Formula  Space group  System  Theory  Remark  Result
Mo(110), with half a layer of O in threefold hollows (2×1)  -  Hf atom (in C9H24HfN3; bonded to 3 N, and to 2 O of the surface) of reacted Hf(NEtMe)4 (split into C9H24HfN3 (on Mo and O) and C3H8N (on Mo)), coverage 0.55 per nm²  r2SCAN+rVV10  other products may be lower  minimum bond distance r_min(Hf–N) 2.03 angstrom; length of the longest hafnium–nitrogen bond 2.18 angstrom; shortest Hf–O bond length to the surface 2.08 angstrom; maximum Hf–O bond distance to the substrate 2.23 angstrom; z − z(top heavy atom of the adsorbate-free surface) 1.8 angstrom
wurtzite AlN with Li on 4.17% of the cation sites and Hf on 8.33% of the cation sites  -  stress-free, one quasi-random Al42Hf4Li2N48 cell, lowest unconstrained path found for polarization reversal in 48 formula units  r2SCAN+rVV10  not checked against measurements  ferroelectric switching barrier 72.3 meV per formula unit
rock-salt magnesium oxide  -  pair made of gallium substituting for magnesium and an oxygen-site vacancy (Ga_Mg–V_O), charge 0, spin 1/2, about C4v symmetry, nucleus: O with 5 Mg at 2.09 to 2.10 Å and 1 Ga at 2.34 Å, 2.34 Å from the atom with the most spin  r2SCAN on HSE06 geometries  in a test radical the isotropic part was over 25% off the all-electron value  a_iso(¹⁷O) -60.6 MHz; anisotropic ¹⁷O hyperfine coupling constant b (A∥ = a + 2b) -6.18 MHz
vacancy-compensated Al-doped Pca2₁ Hf0.25Zr0.75O2, Al on 6.25% of cation sites and vacancies on 1.56% of O sites  -  zero stress, single Zr23Hf7Al2O63 SQS, single domain, axis 1 ∥ long axis, axis 3 ∥ P (fluorite reference)  r2SCAN+rVV10  not checked against measurements  d31 piezoelectric coefficient -3.5 pm/V; d32 piezoelectric coefficient -3.3 pm/V; d15 piezoelectric coefficient -3.9 pm/V; d24 piezoelectric coefficient 14.4 pm/V
product complex of the gas-phase silylation Rh(Me-amd)(CO)2 + Si2H6 → Rh(SiH3)(CO)2 + SiH3N(C(CH3)(NCH3))(CH3)  -  singlet; Me-amd: N,N'-dimethylacetamidinate  ωB97X-D3(BJ)  -  distance between the Si and N atoms that become bonded in the reaction 1.77 angstrom; Si-N Mayer bond order (bond formed by the reaction) 0.90
wurtzite gallium nitride  -  pair made of silicon substituting for gallium and a gallium-site vacancy (Si_Ga–V_Ga), charge 0, C1 symmetry, local vibrational mode: the 6th highest of 7, in a phonon gap  r2SCAN meta-GGA  the ground state's spin is unsure  kinetic energy distribution (KED) fraction for the Si atom in the defect 0.44; kinetic energy distribution (KED) fraction for the most strongly contributing of 3 N atoms located 1.80 Å from the defect Si 0.10; fraction of the mode's kinetic energy on an N atom 1.80 Å from the defect's Si (2nd largest fraction among 3 such atoms) 0.09; proportion of the vibrational mode's kinetic energy carried by an N neighbour 1.80 Å away from the Si of the defect (3rd greatest share of 3 such neighbours) 0.06; fraction of the mode's kinetic energy on one N atom 1.70 Å from the defect Si atom 0.05; squared amplitude of the normalized mass-weighted eigenvector on a Ga atom close to the defect 0.03
β-gallium oxide  No. 12  pair made of chlorine substituting for oxygen and magnesium substituting for gallium (Cl_O–Mg_Ga), charge +1, spin 1/2, on the O site with 3 Ga at a mean 1.91 Å and the Ga site with 6 O at a mean 2.00 Å, about C1 symmetry, nucleus: Cl with 2 Ga at 2.24 to 2.40 Å and 1 Mg at 2.40 Å, part of the defect, 3.14 Å from the atom with the most spin  r2SCAN on HSE06 geometries  -  CQ(³⁵Cl) -18.7 MHz; site spin magnetisation (Voronoi-cell integration) 0.000 electrons
chlorinated monoclinic HfO2(-111) with 2.3 terminal Cl per nm² and 6.9 bridging Cl per nm²  -  recoil ejection of O from the surface, outward normal impulse on the oxygen atom, bound to the surface via 4 hafnium neighbors and recessed 3.14 Å from the highest atom, recoil energy 13.65 eV, one trajectory in a 1.31 nm² cell at 0 K  r2SCAN molecular dynamics  -  normal component of the O kinetic energy after 4.25 fs 12.65 eV; normal component of the O kinetic energy after 8.78 fs 10.42 eV; normal component of the O kinetic energy after 13.02 fs 7.67 eV; normal component of the O kinetic energy after 19.13 fs 5.09 eV; normal component of the O kinetic energy after 26.32 fs 4.40 eV; normal component of the O kinetic energy after 32.56 fs 3.84 eV
amorphous In-Ga-Zn oxide (In:Ga:Zn = 3:1:1)  -  O atom (bonded to 1 In, 1 Ga and 1 Zn; 3.80 Å from the defect) at an O vacancy holding one H (charge +1; as H on metal; the missing O was bonded to 2 In and 1 Ga; nearest metals Ga at 1.8 Å, In at 2.1 Å, In at 2.6 Å, In at 3.2 Å and In at 3.7 Å)  r2SCAN meta-GGA  not checked against measurements; a learned potential made the glass; without the cell's charged background, about 0.2 eV higher per unit of positive charge; with the core hole its sign may differ  O 1s binding energy shift without final-state effects, relative to the O average in the defect-free film 0.03 eV; ΔEB(O 1s, initial state) with respect to the same site in the defect-free cell 0.02 eV
AlCl4 adsorbed on Al-terminated Ni2Al3(10-11)  -  -  optB88-vdW//rev-vdW-DF2  the same calculation in rev-vdW-DF2 missed its lab check; some starts fell apart, so it may be short-lived  formation energy relative to Al(s), HCl(g) and H2(g) -7.26 eV
NH3 adsorbed on Ir(211) precovered with 14.6 F per nm²  -  1.09 nm² cell  RPBE//rev-vdW-DF2  the same calculation in rev-vdW-DF2 missed its lab check on clean surfaces; the layer has a lower arrangement that the search missed  adsorption energy (negative values indicate binding) -2.17 eV
an O vacancy near the interface of amorphous Al2O3 on amorphous SiO2  -  0.5 Å into the amorphous Al2O3 from interface 2  TASK  one site in one model; a metastable level in HSE06; includes a wider rearrangement of the stack; a lower structure may be missing; the same calculation in HSE06 missed its lab check  defect level (+2/+1) above EV of a-Al2O3 3.82 eV